First-principles data

## OH-covered a-SiO₂ with 4.1 OH sites per nm², reaction O-H* + O-Nb(NtBu)(NEt2)2* → (O)2Nb(NtBu)(NEt2)* + HNEt2 (later ligand exchange; following O-H* + Nb(NtBu)(NEt2)3 → O-Nb(NtBu)(NEt2)2* + HNEt2; the grafted Nb is bonded to one O of the surface), 1.45 nm² supercell
HSE06-D3(BJ)//r2SCAN+rVV10 results
remark: one patch of a glass that a learned potential made
calculated gap of the thin slab with its surface states (before the step): 5.05 eV
highest occupied level of the slab (before the step, relative to vacuum): -6.06 eV
lowest unoccupied level of the slab (before the step, relative to vacuum): -1.01 eV
calculated gap of the thin slab with its surface states (at the transition state): 5.04 eV